DFT results

Zr2CoNiSi2 [Pmc21, no. 26]
functional: r2SCAN meta-GGA
mean distance from Ni to its 4 nearest neighbours: 2.401 Å